Simulation summary

Cd2Al2S2Se3 (P-3m1) (on the lattice of Mg2Al2S2Se3) was studied in HSE06+D3(BJ), where its mean electron mass equals 0.29 electron masses.
Within TASK, Sr2SnS3 (C2/c) is found to have a mean electron mass of 0.40 electron masses.